Simulation summary

aqueous SiCl3-Cl + H2O reaction (Si–Cl cleavage assisted by HF), 3 further explicit waters, etchant at 1 mol/L, a second alternative to the lowest path found, associative path by DLPNO-CCSD(T)/CBS//B3LYP-D4 plus ωB97M-V/SMD solvation (remark: this method missed its lab check) => maximum Gibbs energy rise from the reactants or any minimum to a later transition state at 25 °C 65.6 kJ mol⁻¹